Ru4Rh3Co5 [P3m1] / PBEsol / ΔH_f 0.1 eV atom⁻¹
SnCo3Ge2 (tin cobalt germanide) [P6/mmm, #191], neutral germanium monovacancy, 36-atom cell, μ_i = μ_i(pure element) / SOGGA (remark: doubtful: it includes the strain energy of another functional's geometry) / formation enthalpy 3.4 eV
3R β-CuCNS, selenium at the copper position, 1/16 substitution / TASK (remark: doubtful) / net spin magnetisation per cell 0.489 μ_B / maximum site-projected spin moment 0.047 μ_B
PdSnS (palladium tin sulfide) [Pca2_1, #29], (010) surface plane, 12.2 Å thick / PET-MAD-S 1.6 (machine-learned potential) / surface energy γ 0.9 J/m2
Ge5 Si1 [P31m, #157] / HSE06 / computed largest eigenvalue gap in the neighborhood of the Fermi level 0.601 eV / computed E_gap (HOMO-LUMO) 0.601 eV
(110)-oriented intermetallic Ti4Al5 surface [I4/mmm, #139], 12.2 Å thick / HISS / WF 4.4 eV
intermetallic MnCu2Ga3 [P4/mmm, #123] / r2SCAN / total magnetic moment per atom 0.6 μ_B/atom
Br2 I2 Pt1 [C2/m, #12], gallium at the platinum position, 1/5 substitution / HSE06+D3(BJ) / computed largest eigenvalue gap in the neighborhood of the Fermi level 1.220 eV / computed E_gap (HOMO-LUMO) 0.000 eV
ordered In0.5Ga0.5P0.75As0.25 [Cm, #8], cadmium at the indium position (next to 4 P), 1/8 substitution / HSE06 (remark: doubtful: it includes the strain energy of another functional's geometry) / energy of substitution 1.2 eV
intermetallic Ca3Pt4Ga4 [I-42m, #121], neutral calcium monovacancy (site 1 of 2), 33-atom cell, μ_i = μ_i(pure element) / PBEsol / formation enthalpy 2.6 eV
B2 O6 Ra1 Sn1 [R-3, #148], neutral tin monovacancy, cell size N_atoms = 40 / PBEsol0 (remark: doubtful: the cell's symmetry or starting geometry may have kept it from a lower structure) / computed E_gap (HOMO-LUMO) 0.055 eV
BaPdTe (barium palladium telluride), (110) thin film, thickness ≈ 11 Å, indices referred to the ordered cell, Sr substituted for the outermost Ba / r2SCAN / ionization energy 3.7 eV
Cs1 In1 K1 O4 Sc1 [P-1, #2] / PBEsol / energy relative to the composition-weighted average of K2ScInO4 and Cs2ScInO4 in their P2/m forms 20.17 meV/atom
RhNiCu2 [R-3m], neutral Rh vacancy, 36-atom cell / PBEsol (remark: doubtful) / net spin magnetisation per cell 3.746 μ_B
Co1 Hf2 Ir2 Ni1 Zr2 [P-4m2, #115] / PBEsol / computed electronic band gap 0.0 eV
MoCoNi2, (001) film, about 8 Å thick ({0001} on the underlying hexagonal axes), with Ag for the outermost Co / r2SCAN / density of states within about 0.2 eV of the Fermi energy 1.052 states/eV per atom
manganese aluminum [Pm-3m, #221], gold at the manganese position, 1/16 substitution / WC (remark: doubtful: it includes the strain energy of another functional's geometry) / energy of substitution -0.3 eV
(10-10)-oriented intermetallic MgY2Rh3 surface [P-3m1, #164], 12.1 Å thick / HISS (remark: doubtful) / density of states within about 0.2 eV of the Fermi energy 0.218 states/eV per atom
L10 AuCu [P4/mmm, #123], molybdenum at the copper position, 1/16 substitution / r²SCAN+rVV10 / energy of substitution 2.0 eV
CsAuTe (cesium gold telluride) [Pmma, #51], (001) surface plane, 14.5 Å thick / PBEsol / surface energy γ 0.1 J/m2
Pd5Zn2Si (palladium zinc silicide) [Pbam, #55] / PBEsol (remark: without LO-TO splitting) / highest-frequency Γ mode without LO–TO splitting 353 1/cm
intermetallic LaPdGa [P-6m2, #187], aluminum at the gallium position, 1/12 substitution / r2SCAN / energy of substitution 0.3 eV
TaRhP (tantalum rhodium phosphide) [Pnma, #62] / r2SCAN / unit cell dimension a 6.311 angstrom / unit-cell edge length b 3.735 angstrom / lattice parameter c 7.160 angstrom
ordered Hf0.8Ti0.2Zn [P4/mmm, #123] / PBEsol / mean atomic volume 17 Å³/atom